{"formula": "V3(PO4)2 (vanadium(II) phosphate)", "sg": "#36", "xc": "r2SCAN+U", "shear elastic modulus [GPa]": 51, "elastic modulus (E) [GPa]": 131}
{"formula": "Al15InRu8Co8", "sg": "#129", "xc": "DFT (r2SCAN)", "cell volume per atom [Å³/atom]": 12.6}
{"formula": "ZnGeO3", "sg": "P4/mbm", "xc": "r2SCAN+rVV10", "mass per unit volume [g/cm³]": 4.07, "energy relative to competing phases [meV/atom]": 179, "cohesive energy (E_coh) [eV/atom]": 4.49}
{"formula": "Cd8V16C11(0001) slab", "sg": "#166", "xc": "the study of adsorption in HSE06 (starting from r2SCAN's structures)", "E_ads(O) from HSE06 [eV]": 1.90}